Q: What does DFT-PBE give for MgAu3 in P63/mmc (remark: doubtful)?
A: The total density of states (TDOS) at EF is 0.246 states/eV per atom.

Q: What does DFT-PBEsol give for KSbO3 (potassium metaantimonate) in Pm-3m (at 2 GPa)?
A: The total density of states (TDOS) at EF is 0.111 states/eV per atom, the Voigt–Reuss–Hill shear modulus is 119.9 GPa, the isotropic Young's modulus in the Voigt–Reuss–Hill (VRH) scheme is 285.2 GPa, the ν_VRH is 0.189, the longitudinal sound velocity vl (polycrystalline) is 7.491 km/s and the vt (polycrystal) is 4.638 km/s.

Q: What does DFT-PBEsol give for TaSnC2 in P-4m2?
A: The total density of states (TDOS) at EF is 0.413 states/eV per atom and the ⟨vF⟩ is 5.182 10⁵ m/s.

Task: estimate the DFT-PBEsol result for WMo3N4 in P-6m2.
Answer: total density of states (TDOS) at EF 0.340 states/eV per atom, Voigt–Reuss–Hill shear modulus 239.2 GPa, isotropic Young's modulus in the Voigt–Reuss–Hill (VRH) scheme 594.4 GPa, elastic constant C11 668.3 GPa, elastic constant C12 224.6 GPa and elastic constant C13 220.8 GPa

Q: What does DFT-PBEsol give for WMoGeSi3 in P4mm?
A: The total density of states (TDOS) at EF is 0.104 states/eV per atom.

Q: What does DFT-PBE give for HgCuTa2O6 in R32?
A: The total density of states (TDOS) at EF is 0.159 states/eV per atom.

Q: What does DFT-r2SCAN give for TaSnSe4 in P2/m (uniaxial strain ∥ [001]: +3%)?
A: The total density of states (TDOS) at EF is 0.473 states/eV per atom.

Q: What does DFT-PBEsol give for a sheet of AuP (remark: doubtful)?
A: The total density of states (TDOS) at EF is 0.497 states/eV per atom.

Task: estimate the DFT-PBE result for ZrTiH4 in C2/m ((001) biaxial strain, ε∥ = -3%, ε⊥ = 0).
Answer: total density of states (TDOS) at EF 0.288 states/eV per atom, E_strain 14.85 meV/atom and average in-plane stress (tensile positive) -9.763 GPa

Task: estimate the DFT-r2SCAN result for Ti3Pd in Pm-3m (remark: doubtful).
Answer: total density of states (TDOS) at EF 1.567 states/eV per atom and ⟨vF⟩ 1.936 10⁵ m/s

Q: What does DFT-PBE give for TiAl2 in I4/mmm?
A: The total density of states (TDOS) at EF is 0.501 states/eV per atom and the ⟨vF⟩ is 5.231 10⁵ m/s.

Task: estimate the DFT (LDA) result for CoNiGeSi in P21 (-0.5% (100) biaxial strain).
Answer: total density of states (TDOS) at EF 0.446 states/eV per atom, E_strain 0.537 meV/atom and average in-plane stress (tensile positive) -1.528 GPa

Q: What does DFT-PBE give for SiC in P3m1?
A: The total density of states (TDOS) at EF is 0.238 states/eV per atom.

Q: What does DFT-PBEsol give for SrNbO3 in Imma?
A: The total density of states (TDOS) at EF is 0.269 states/eV per atom.

Q: What does DFT (LDA) give for MnPdPtNi in Pmmm?
A: The total density of states (TDOS) at EF is 0.985 states/eV per atom, the ⟨vF⟩ is 3.030 10⁵ m/s, the near-EF spin polarization is -0.86 % and the maximum atom-resolved spin moment is 3.508 Bohr magnetons.

Q: What does DFT-PBEsol give for TlAuNBi in R3m (at 3 GPa)?
A: The total density of states (TDOS) at EF is 0.660 states/eV per atom and the ⟨vF⟩ is 6.648 10⁵ m/s.

Q: What does optB88-vdW give for Cs2AuSbCl6 in P4/mmm (at 2 GPa) (remark: doubtful)?
A: The total density of states (TDOS) at EF is 0.139 states/eV per atom.

Q: What does DFT-r2SCAN give for a sheet of TiSSe?
A: The total density of states (TDOS) at EF is 0.115 states/eV per atom.

Task: estimate the MS2 result for CaLa3In4 in I4mm.
Answer: total density of states (TDOS) at EF 0.921 states/eV per atom

Task: estimate the LDA (VWN) result for LiAg3 in P63/mmc (+3% (0001) biaxial strain).
Answer: total density of states (TDOS) at EF 0.303 states/eV per atom

Task: estimate the DFT-PBEsol result for TaNbN2 in P-6m2 (at 6 GPa).
Answer: total density of states (TDOS) at EF 0.182 states/eV per atom and ⟨vF⟩ 4.786 10⁵ m/s

Task: estimate the DFT-PBEsol result for Ca2TiMoO6 in P4/mmm (cell parameters taken from Ca2TiMnO6).
Answer: total density of states (TDOS) at EF 0.240 states/eV per atom

Task: estimate the DFT-PBE result for VN in Fm-3m (at 9 GPa).
Answer: total density of states (TDOS) at EF 0.825 states/eV per atom and ⟨vF⟩ 4.619 10⁵ m/s

Q: What does DFT-PBEsol give for SrHfBi2Sb4 in P4/mmm (+3% (001) biaxial strain) (remark: doubtful)?
A: The total density of states (TDOS) at EF is 0.533 states/eV per atom and the E_strain is 6.034 meV/atom.